Calculated properties

HSE06 gives interstitial Mo in ordered ZnSe₀.₂₅S₀.₇₅ [P-43m, cubic] (ordered compound, μi set to the pure elements) (remark: a lower state may be missing; a hybrid suits this metal reservoir poorly; not checked against measurements) a formation energy (EF = Eg/2) of 3.84 eV, a preferred defect charge q with the electron chemical potential at mid-gap of 2 e, a defect formation energy of the +3 charge state for EF at the valence band edge of 0.07 eV, a defect formation energy of the +2 charge state for EF at the valence band edge of 0.80 eV, a defect formation energy of the +1 charge state for EF at the valence band edge of 2.43 eV and a defect formation energy of the 0 charge state for EF at the valence band edge of 4.98 eV.
r2SCAN with HSE06 band edges predicts that interstitial Ti in ordered Mg₀.₂₅Zn₀.₇₅Se [P-43m, cubic] (ordered compound, μi set to the pure elements) (remark: a lower state may be missing; not checked against measurements) has a formation energy (EF = Eg/2) of 0.90 eV and a preferred defect charge q with the electron chemical potential at mid-gap of 2 e.